Simulation summary

| compound | space group | system | functional | remark | result |
|---|---|---|---|---|---|
| extra lanthanum atom in amorphous SiO<sub>2</sub> with an OH content of one group per six Si atoms | - | in the +3 charge state, mean over the most stable site of each cell | r2SCAN | this method missed its lab check; the glass is a bond-switching model | d<sub>min</sub>(La–X), X = any neighbouring atom 2.44 Å |
| substitutional Cl on the Sc site at the Σ5 (310)[001] symmetric tilt grain boundary in L1₂-ordered Al<sub>3</sub>Sc | - | solute swapped for a Sc atom 1.1 Å from the plane of the boundary, one per 1.06 nm² of boundary area | r2SCAN | not checked against measurements | segregation energy relative to a substitutional site in bulk Al<sub>3</sub>Sc (negative = favorable segregation) -1.96 eV |
| clean (001)-oriented C54 TiSi<sub>2</sub> surface | - | O atom (in CO; bonded to C) of reacted CoCp(CO)2 (split into C5H5Co (on Si and Ti), CO (on Ti) and CO (on Si and Ti)), adsorbed at a surface density of 0.64 × 10¹⁴ per cm² | PBEsol ΔSCF on r²SCAN+rVV10 geometries | its lab check passed, but had no case like this; the thin slab distorts; the surface is metastable, as it has a lower form; other products may be lower | O 1s core-level binding energy relative to E<sub>F</sub> (calibrated against one experimental peak) 532.23 eV |
| adsorbed SiHCH<sub>3</sub> on Co(0001) | - | - | rev-vdW-DF2 | - | net Bader charge of the adsorbate 0.33 e; ΔΦ upon adsorption (1 adsorbate per 0.85 nm²) -0.71 eV; harmonic ν<sub>max</sub> of the adsorbate 3035 1/cm |
| one added water molecule (whole or as two hydroxyls) in amorphous In-Ga oxide (In:Ga = 3:1) | - | at a site beside a void where it rests at charge 0 as two hydroxyls, with O bonded to Ga at 1.97 Å, In at 2.23 Å, In at 2.63 Å, and O bonded to Ga at 1.91 Å, In at 2.28 Å, Fermi level at the conduction band minimum, against water vapour | HSE06 (relaxed in HSE06) | a learned potential made the glass; not checked against measurements, and a related check on crystals missed; without dispersion; one site in one model | energy of formation for charge state 0 -0.89 eV |
| surface reaction CHCHC(CHC)CHC* + O* ⟶ CCHC(CHC)CHC* + OH* on the Ni(111) slab | - | - | RPBE//rev-vdW-DF2 | - | transition-state energy relative to the separately adsorbed reactants 1.39 eV |
| an isolated pair of neutral Ca and Y atoms | - | lowest electronic state found, classical scattering by the repulsive part of the potential, by centre-of-mass energy | scalar-relativistic Hartree-Fock | not checked against measurements | cross section for momentum transfer at an energy of 100 eV 4.49 Å²; cross section for momentum transfer at an energy of 300 eV 2.59 Å²; cross section for momentum transfer at an energy of 1000 eV 1.28 Å²; cross section for momentum transfer at an energy of 3000 eV 0.613 Å² |
| W-substituted R3m InGaZnO<sub>4</sub> (In-site fraction 6.25%, dopant density 7.7×10²⁰ cm⁻³) | - | crystal with Ga and Zn in separate layers, periodic array of neutral dopants, at the undoped r2SCAN lattice, site symmetry 3m, no spin-orbit coupling | r2SCAN | the same calculation in HSE06 missed its lab check; the band is ill-defined, so it's taken as rigid; dopant states pin the Fermi level, so the carrier count is an estimate | E<sub>F</sub> − E<sub>V</sub> 2.472 eV; doping-induced increase in optical bandgap 0.733 eV |
| gas-phase abstraction Ir(EtCp)(cod) + CH3 → Ir(cyclo[CH2CH2CHCHCH2CHCHCH])(EtCp) + CH4 | - | cod: 1,5-cyclooctadiene | transition-state theory with Eckart tunneling on r²SCAN-D4//ωB97X-D3(BJ) | not checked against measurements | log10 of the bimolecular rate constant in cm³/(molecule·s) at 100 °C (high-pressure limit) -15.3; log10 of the bimolecular rate constant in cm³/(molecule·s) at 200 °C (high-pressure limit) -14.9; log10 of the bimolecular rate constant in cm³/(molecule·s) at 300 °C (high-pressure limit) -14.6; log10 of the bimolecular rate constant in cm³/(molecule·s) at 400 °C (high-pressure limit) -14.4 |
| surface reaction RhCl(PF3)2_ads → Rh(PF3)2_ads + Cl_ads on Rh(111) with 6.4 × 10¹⁴ cm⁻² of preadsorbed Cl | - | A = 1.57 nm² | harmonic transition-state theory on RPBE//rev-vdW-DF2 | any barrier to entering the layer is left out; may be too fast, as any rise to the separated fragments isn't counted | log₁₀ of the reaction probability per gas-surface collision at 300 °C, without blocking by the layer -11.1 |
| ordered Ge<sub>0.25</sub>Si<sub>0.75</sub> | No. 115 | Ni<sub>Si</sub> defect, ordered alloy, Wyckoff position 1c coordinated by 4 Si atoms at 2.36 Å on average | r2SCAN | may be far off, from a poor partition | nickel Bader net charge at a total defect charge of 0 -0.66 e; nickel Bader net charge at a total defect charge of -1 -0.68 e |
| bixbyite indium sesquioxide | No. 206 | nearest-neighbor O<sub>i</sub>–W<sub>In</sub> pair, charge +3, on the In site with 6 O at 2.13 to 2.23 Å, atom: O with 1 O at 1.47 Å, 1 W at 2.02 Å and 1 In at 2.23 Å, part of the defect | r2SCAN | - | net Bader charge on O in the ground state -0.61 e; defect-induced change in the Bader charge on oxygen 0.68 e |